Calculated properties

1. alpha-Al2O3 [R-3c], Ge on Al's site, net spin 1 μB at charge 0 and 0 μB at charge -1: r²SCAN (remark: one charge is never the lowest (negative U); such energies were too low in their lab check) vertical luminescence energy for conduction-band electron capture, initial defect charge 0 0.92 eV, vertical electron photoionization energy of the defect in charge state -1 4.22 eV, vertical emission energy for radiative capture of a hole by the defect in charge state -1 2.93 eV, vertical valence-band-to-defect transition energy, initial charge 0 6.23 eV
2. zinc-blende indium monophosphide, As-for-In substitution, spin-polarized, total moment 0 μB at charge state +2 and 1 μB at charge state +1: DD-r²SCAN (remark: such values missed their lab check) vertical luminescence energy for conduction-band electron capture, initial defect charge +2 0.61 eV, vertical electron photoionization energy of the defect in charge state +1 1.15 eV, vertical emission energy for radiative capture of a hole by the defect in charge state +1 0.33 eV, vertical valence-band-to-defect transition energy, initial charge +2 0.87 eV
3. rhombohedral lanthanum aluminium oxide [R-3c], Co-for-Al substitution, net spin moment: 2 μB for charge 0, 3 μB for charge -1, metastable defect configuration for charge 0: r²SCAN (remark: a lower electronic state was found; such energies were too low in their lab check) vertical luminescence energy for conduction-band electron capture, initial defect charge 0 1.55 eV, vertical electron photoionization energy of the defect in charge state -1 3.63 eV, vertical emission energy for radiative capture of a hole by the defect in charge state -1 0.76 eV, vertical valence-band-to-defect transition energy, initial charge 0 2.84 eV
4. anatase (titanium(IV) oxide), N-for-O substitution, net spin moment: 0 μB for charge +1, 1 μB for charge 0, metastable defect configuration for charge +1: HISS (remark: one charge is never the lowest (negative U); a lower electronic state was found; such values missed their lab check) vertical luminescence energy for conduction-band electron capture, initial defect charge +1 2.28 eV
5. 4H-carborundum, complex of a Mg-for-Si substitution and a C interstitial, k-type Si site, M = 1 μB (q = +1), M = 0 μB (q = 0), metastable structure at q = +1: DD-r²SCAN (remark: such values missed their lab check) vertical luminescence energy for conduction-band electron capture, initial defect charge +1 2.72 eV, vertical electron photoionization energy of the defect in charge state 0 3.43 eV, vertical emission energy for radiative capture of a hole by the defect in charge state 0 0.07 eV, vertical valence-band-to-defect transition energy, initial charge +1 0.78 eV
6. zinc-blende SiGe [F-43m], complex of a Ga-for-Si substitution and a Ge vacancy, ordered alloy, total magnetic moment 0 μB for q = +1 and 1 μB for q = 0: HSE (remark: the same atoms are lower as another defect; such energies were too low in their lab check) vertical luminescence energy for conduction-band electron capture, initial defect charge +1 0.89 eV, vertical valence-band-to-defect transition energy, initial charge +1 0.20 eV
7. HfZrO4 (hafnium zirconate) [Pc], complex of a F-for-O substitution and a H interstitial defect, O position, neighbour shell 1 Hf + 2 Zr averaging 2.11 Å, spin moment 1 μB at q = -1, 0 μB at q = -2: HISS (remark: one charge is never the lowest (negative U); the host also self-traps holes; such values missed their lab check) vertical emission energy for radiative capture of a hole by the defect in charge state -2 4.32 eV
8. InGaZnO4 (indium gallium zinc oxide) [P2/m], complex of a Hf-for-In substitution and an O interstitial, with an ordered cation distribution, In sublattice site surrounded by 6 O at 2.19 Å on average, net spin moment 1 μB when the charge is +2 and 0 μB when it is +1: r²SCAN (remark: one charge would lose its carrier to a band; such energies were too low in their lab check) vertical luminescence energy for conduction-band electron capture, initial defect charge +2 0.97 eV, vertical valence-band-to-defect transition energy, initial charge +2 0.82 eV
9. zinc-blende gallium(III) antimonide, Ti-for-Ga substitution, spin-polarized, total moment 1 μB at charge state 0 and 2 μB at charge state -1: HSE (remark: such energies were too low in their lab check) vertical luminescence energy for conduction-band electron capture, initial defect charge 0 0.22 eV, vertical electron photoionization energy of the defect in charge state -1 0.33 eV, vertical emission energy for radiative capture of a hole by the defect in charge state -1 0.43 eV, vertical valence-band-to-defect transition energy, initial charge 0 0.55 eV
10. β-Si3N4 [P63/m], C on Si's site next to C on Si's site, net spin 1 μB at charge +1 and 0 μB at charge 0, in a metastable form at charge 0: HISS (remark: the pair isn't bound at some charges; such values missed their lab check) vertical luminescence energy for conduction-band electron capture, initial defect charge +1 3.51 eV, vertical electron photoionization energy of the defect in charge state 0 5.66 eV, vertical emission energy for radiative capture of a hole by the defect in charge state 0 0.97 eV, vertical valence-band-to-defect transition energy, initial charge +1 3.11 eV
11. periclase (magnesium monoxide), C-for-O substitution, spin-polarized, total moment 0 μB at charge state +6 and 1 μB at charge state +5: HISS (remark: it has rearranged away from the named sites; one charge is never the lowest (negative U); an unsure charge correction; such values missed their lab check) vertical luminescence energy for conduction-band electron capture, initial defect charge +6 4.86 eV, vertical valence-band-to-defect transition energy, initial charge +6 2.95 eV
12. C-type yttrium sesquioxide, Sb-for-Y substitution, yttrium site having 6 oxygen neighbours, mean distance 2.28 Å, excess of spin-up over spin-down worth 1 μB at charge +1 and 0 μB at charge 0: DD-r²SCAN (remark: one charge is never the lowest (negative U); the host also self-traps holes; such values missed their lab check) vertical emission energy for radiative capture of a hole by the defect in charge state 0 1.91 eV, vertical valence-band-to-defect transition energy, initial charge +1 4.91 eV
13. monoclinic hafnium(IV) oxide [P21/c], oxygen divacancy, at O sites with 4 Hf neighbors (average 2.20 Å) and 4 Hf neighbors (average 2.20 Å), spin moment 1 μB in the -1 charge state and 0 μB in the -2 charge state: HISS (remark: the spin is unsure; the host also self-traps holes; such values missed their lab check) vertical emission energy for radiative capture of a hole by the defect in charge state -2 5.39 eV
14. bixbyite diindium trioxide [Ia-3], complex of a Mo-for-In substitution and a H interstitial defect, indium site having 6 oxygen neighbours, mean distance 2.19 Å, excess of spin-up over spin-down worth 1 μB at charge +3 and 2 μB at charge +2: r²SCAN (remark: the pair isn't bound at some charges; the host also self-traps holes; such energies were too low in their lab check) vertical emission energy for radiative capture of a hole by the defect in charge state +2 0.50 eV
15. tungstenite (tungsten(IV) sulfide) [P63/mmc], N-for-S substitution, spin-polarized, total moment 1 μB at charge state 0 and 0 μB at charge state -1: DD-r²SCAN (remark: depends on the cell's size; such values missed their lab check) vertical luminescence energy for conduction-band electron capture, initial defect charge 0 1.25 eV, vertical electron photoionization energy of the defect in charge state -1 1.28 eV, vertical emission energy for radiative capture of a hole by the defect in charge state -1 0.23 eV, vertical valence-band-to-defect transition energy, initial charge 0 0.26 eV
16. monoclinic gallium sesquioxide, complex of a N-for-O substitution and a Ga vacancy, with the Ga site 4-coordinated by O (⟨d⟩ = 1.84 Å) and the O site 3-coordinated by Ga (⟨d⟩ = 1.87 Å), net spin moment 2 μ_B at q = 0, 1 μ_B at q = -1: r²SCAN (remark: one charge is never the lowest (negative U); the host also self-traps holes; such energies were too low in their lab check) vertical emission energy for radiative capture of a hole by the defect in charge state -1 0.65 eV
17. alpha-gallium mononitride, complex of an As-for-N substitution and a N vacancy, net spin moment: 0 μB for charge +3, 1 μB for charge +2, metastable defect configuration for charge +2: DD-r²SCAN (remark: one charge is never the lowest (negative U); such values missed their lab check) vertical luminescence energy for conduction-band electron capture, initial defect charge +3 1.99 eV, vertical valence-band-to-defect transition energy, initial charge +3 1.70 eV
18. zinc-blende ZnS [F-43m], P on S's site, net spin 0 μB at charge +1 and 1 μB at charge 0: HISS (remark: a lower electronic state was found; such values missed their lab check) vertical luminescence energy for conduction-band electron capture, initial defect charge +1 0.16 eV, vertical valence-band-to-defect transition energy, initial charge +1 3.76 eV
19. zinc-blende gallium monoarsenide [F-43m], Pd-for-Ga substitution, spin-polarized, total moment 2 μB at charge state -1 and 1 μB at charge state -2: HSE (remark: the spin is unsure; such energies were too low in their lab check) vertical luminescence energy for conduction-band electron capture, initial defect charge -1 0.11 eV, vertical electron photoionization energy of the defect in charge state -2 0.42 eV, vertical emission energy for radiative capture of a hole by the defect in charge state -2 0.93 eV, vertical valence-band-to-defect transition energy, initial charge -1 1.24 eV
20. tetragonal germanium(IV) oxide, O vacancy, spin-polarized, total moment 1 μB at charge state +1 and 0 μB at charge state 0: DD-r²SCAN (remark: one charge is never the lowest (negative U); such values missed their lab check) vertical luminescence energy for conduction-band electron capture, initial defect charge +1 0.48 eV, vertical electron photoionization energy of the defect in charge state 0 3.25 eV, vertical emission energy for radiative capture of a hole by the defect in charge state 0 1.75 eV, vertical valence-band-to-defect transition energy, initial charge +1 4.52 eV
21. elemental silicon-I, complex of a substitutional Sb impurity and a Si interstitial, magnetic moment 0 μB in charge state +1 and 1 μB in charge state 0, metastable configuration in charge states +1 and 0: HISS (remark: such values missed their lab check) vertical luminescence energy for conduction-band electron capture, initial defect charge +1 0.21 eV, vertical electron photoionization energy of the defect in charge state 0 0.36 eV, vertical emission energy for radiative capture of a hole by the defect in charge state 0 1.05 eV, vertical valence-band-to-defect transition energy, initial charge +1 1.20 eV
22. baddeleyite (zirconium(IV) oxide), Tc-for-Zr substitution, net spin moment: 2 μB for charge -3, 1 μB for charge -4, metastable defect configuration for charge -3: DD-r²SCAN (remark: one charge is never the lowest (negative U); the host also self-traps holes; such values missed their lab check) vertical emission energy for radiative capture of a hole by the defect in charge state -4 3.81 eV
23. wurtzite aluminium nitride [P63mc], Pd-for-Al substitution, spin-polarized, total moment 3 μB at charge state 0 and 2 μB at charge state -1: r²SCAN (remark: such energies were too low in their lab check) vertical luminescence energy for conduction-band electron capture, initial defect charge 0 2.24 eV, vertical electron photoionization energy of the defect in charge state -1 3.32 eV, vertical emission energy for radiative capture of a hole by the defect in charge state -1 1.59 eV, vertical valence-band-to-defect transition energy, initial charge 0 2.67 eV
24. cassiterite (tin(IV) oxide), Rh-for-Sn substitution, spin-polarized, total moment 2 μB at charge state +1 and 1 μB at charge state 0: r²SCAN (remark: such energies were too low in their lab check) vertical luminescence energy for conduction-band electron capture, initial defect charge +1 0.71 eV, vertical valence-band-to-defect transition energy, initial charge +1 1.07 eV
25. zinc-blende ZnSe [F-43m], Pb on Zn's site, net spin 1 μB at charge +1 and 0 μB at charge 0: DD-r²SCAN (remark: such values missed their lab check) vertical luminescence energy for conduction-band electron capture, initial defect charge +1 1.42 eV, vertical electron photoionization energy of the defect in charge state 0 2.07 eV, vertical emission energy for radiative capture of a hole by the defect in charge state 0 0.74 eV, vertical valence-band-to-defect transition energy, initial charge +1 1.38 eV
26. alpha-quartz silicon(IV) oxide [P3221], complex of a B-for-Si substitution and a Ge-for-Si substitution, spin-polarized, total moment 1 μB at charge state 0 and 0 μB at charge state -1: HSE (remark: such energies were too low in their lab check) vertical luminescence energy for conduction-band electron capture, initial defect charge 0 3.57 eV, vertical electron photoionization energy of the defect in charge state -1 6.96 eV, vertical emission energy for radiative capture of a hole by the defect in charge state -1 0.86 eV, vertical valence-band-to-defect transition energy, initial charge 0 4.25 eV
27. A-lanthanum sesquioxide, F-for-O substitution, at the O site with 6 La neighbors (average distance 2.73 Å), spin moment 1 μB in the 0 charge state and 0 μB in the -1 charge state, with the -1 charge state in a metastable structure: DD-r²SCAN (remark: the host also self-traps holes; such values missed their lab check) vertical emission energy for radiative capture of a hole by the defect in charge state -1 4.86 eV
28. Cu2O (red copper oxide) [Pn-3m], H interstitial defect, net spin moment: 1 μB for charge 0, 0 μB for charge -1, metastable defect configuration for charge 0: DD-r²SCAN (remark: such values missed their lab check) vertical luminescence energy for conduction-band electron capture, initial defect charge 0 0.88 eV, vertical valence-band-to-defect transition energy, initial charge 0 1.26 eV
29. zinc-blende CdTe [F-43m], Ge on Cd's site, net spin 1 μB at charge +1 and 0 μB at charge 0: HISS (remark: such values missed their lab check) vertical luminescence energy for conduction-band electron capture, initial defect charge +1 0.65 eV, vertical electron photoionization energy of the defect in charge state 0 1.29 eV, vertical emission energy for radiative capture of a hole by the defect in charge state 0 0.55 eV, vertical valence-band-to-defect transition energy, initial charge +1 1.20 eV
30. hafnon (hafnium(IV) silicate), Cu-for-Hf substitution, spin-polarized, total moment 3 μB at charge state 0 and 2 μB at charge state -1: DD-r²SCAN (remark: the same atoms are lower as another defect; the spin is unsure; such values missed their lab check) vertical luminescence energy for conduction-band electron capture, initial defect charge 0 5.46 eV, vertical electron photoionization energy of the defect in charge state -1 8.01 eV, vertical emission energy for radiative capture of a hole by the defect in charge state -1 0.58 eV, vertical valence-band-to-defect transition energy, initial charge 0 3.12 eV